DFT results

CSe2 in P42/mnm, tetragonal | rVV10 | mean atomic volume 29 Å^3/atom
Hf5C4Se in R-3m, rhombohedral | GGA-PBEsol | density of states N(E) averaged over approximately EF ± 0.2 eV 0.409 states/eV per atom
hafnium iron nitride (Hf2FeN) in P63/mmc, hexagonal | PET-OMat-S (machine-learned potential) | mean atomic volume 14 Å^3/atom
Mo3S2Te4 in P3m1, trigonal | HSE06+D3(BJ) | theoretical bandgap 0.0 eV